crystal, symmetry, system, functional, remark, result
Mo(110) surface with a 1/2 ML (2×1) oxygen overlayer in threefold sites, -, "C atom (in C9H17N2Zr; bonded to 3 H and N; one of 4 alike) of reacted ZrCp(NMe2)3 (split into C9H17N2Zr (on Mo and O) and C2H6N (on Mo)), coverage 0.89 per nm²", r²SCAN on r²SCAN+rVV10 geometries, other products may be lower, "ground-state q_Bader(C) 0.31 e; C Bader charge (core-hole state, incl. hole charge) -0.78 e; adsorbate Bader electron gain in the core-hole state (overstates charge transfer) 0.47; spread of the C 1s initial-state shifts across like atoms (highest minus lowest) 0.26 eV"
4H-carborundum, "P63mc, No. 186", "P_Si–O_i complex, 4H polytype, charge -1, on the Si site with 4 C at 1.88 to 1.89 Å", r2SCAN, -, Bader effective charge of an individual C atom at a distance of 4.1 Å from the defect center -2.72 e; Si Bader charge averaged over 3 atoms located 4.4 Å from the center of the defect 2.75 e